{"formula": "zinc-blende ZnS", "case": "substitutional P on the S site, q = -1, point group Td", "xc": "RPBE at r2SCAN's lattice", "mean distance from P to 4 Zn neighbours (for the defect's P, 64-site cell, one k-point) [Å]": 2.264}